Calculated properties

Crystal & Space group & Case & Functional & Remark & Result \\
\hline
Pd2Ni3 & I4/mmm & (110) surface, 7.6 Å film & GGA-PBE & - & N(E) within ~0.2 eV of E$_F$ 1.722 states/eV per atom; spin polarization near the Fermi level -77.01 %; maximum atom-resolved spin moment 0.838 μ_B \\
zinc-blende GaBi(110) slab & - & film thickness 13.4 Å & RPBE & doubtful & N(E) within ~0.2 eV of E$_F$ 0.045 states/eV per atom \\
L12 Fe$_3$Ni & - & - & DFT-LDA & - & N(E) within ~0.2 eV of E$_F$ 1.702 states/eV per atom; mean Fermi velocity ⟨v$_F$⟩ 2.226 10⁵ m/s; spin polarization near the Fermi level 31.11 %; maximum atom-resolved spin moment 1.648 μ_B \\
NbSSe & P$\bar{3}$m1 & sheet, 4-layer stack & GGA-PBEsol & - & N(E) within ~0.2 eV of E$_F$ 0.858 states/eV per atom \\